First-principles data

Task: estimate the an optimally tuned hybrid (PBE-based) result for Hg(IO3)2 (Pca21).
Answer: optimally tuned short-range exact-exchange fraction 24.3 % and Wannier function spread (tuning orbital) 0.91 Å²

Task: estimate the an optimally tuned hybrid (PBE-based) result for trigonal As1 Hg1 Mo1 P1 Se2 (P3m1, No. 156).
Answer: optimally tuned short-range exact-exchange fraction 37.4 % and Wannier function spread (tuning orbital) 4.85 Å²

Task: estimate the an optimally tuned hybrid (PBE-based) result for rhombohedral In1 Sc1 Se2 (R-3m, No. 166).
Answer: optimally tuned short-range exact-exchange fraction 27.2 % and Wannier function spread (tuning orbital) 2.86 Å²

Task: estimate the an optimally tuned hybrid (PBE-based) result for orthorhombic Ca1 In2 Se4 (Cccm, No. 66).
Answer: optimally tuned short-range exact-exchange fraction 32.4 % and Wannier function spread (tuning orbital) 2.35 Å²

Q: What does an optimally tuned hybrid (PBE-based) give for rhombohedral Cd1 O2 Sr1 (R-3m, No. 166)?
A: The optimally tuned short-range exact-exchange fraction is 21.2 % and the Wannier function spread (tuning orbital) is 1.65 Å².

Q: What does an optimally tuned hybrid (PBE-based) give for trigonal As1 Ga1 Ge2 Si2 (P3m1, No. 156)?
A: The optimally tuned short-range exact-exchange fraction is 24.9 % and the Wannier function spread (tuning orbital) is 4.11 Å².

Task: estimate the an optimally tuned hybrid (PBE-based) result for orthorhombic O12 Si3 W2 (Pbcn, No. 60).
Answer: optimally tuned short-range exact-exchange fraction 29.8 % and Wannier function spread (tuning orbital) 0.95 Å²

Q: What does an optimally tuned hybrid (PBE-based) give for chalcopyrite AgGaSe2 (I-42d)?
A: The optimally tuned short-range exact-exchange fraction is 30.8 % and the Wannier function spread (tuning orbital) is 2.48 Å².

Q: What does an optimally tuned hybrid (PBE-based) give for tetragonal In1 Na1 Te4 Zn2 (I-42m, No. 121)?
A: The optimally tuned short-range exact-exchange fraction is 34.5 % and the Wannier function spread (tuning orbital) is 3.27 Å².

Task: estimate the an optimally tuned hybrid (PBE-based) result for rhombohedral Al3 Cu5 Ga2 O10 (R-3m, No. 166).
Answer: optimally tuned short-range exact-exchange fraction 27.8 % and Wannier function spread (tuning orbital) 0.71 Å²

Task: estimate the an optimally tuned hybrid (PBE-based) result for Hg3V2O6 (P21/c).
Answer: optimally tuned short-range exact-exchange fraction 37.0 % and Wannier function spread (tuning orbital) 4.07 Å²

Task: estimate the an optimally tuned hybrid (PBE-based) result for cubic boron arsenide.
Answer: optimally tuned short-range exact-exchange fraction 24.0 % and Wannier function spread (tuning orbital) 3.08 Å²

Task: estimate the an optimally tuned hybrid (PBE-based) result for tetragonal Al1 Cd2 Cu1 Te4 (I-42m, No. 121).
Answer: optimally tuned short-range exact-exchange fraction 34.4 % and Wannier function spread (tuning orbital) 3.47 Å²

Q: What does an optimally tuned hybrid (PBE-based) give for Sr2AuO3 (C2/m)?
A: The optimally tuned short-range exact-exchange fraction is 23.6 % and the Wannier function spread (tuning orbital) is 1.18 Å².

Task: estimate the an optimally tuned hybrid (PBE-based) result for triclinic Mo1 O6 Sb2 (P-1, No. 2).
Answer: optimally tuned short-range exact-exchange fraction 23.3 % and Wannier function spread (tuning orbital) 0.99 Å²

Task: estimate the an optimally tuned hybrid (PBE-based) result for hexagonal O6 S1 Zn7 (P63, No. 173).
Answer: optimally tuned short-range exact-exchange fraction 33.9 % and Wannier function spread (tuning orbital) 1.86 Å²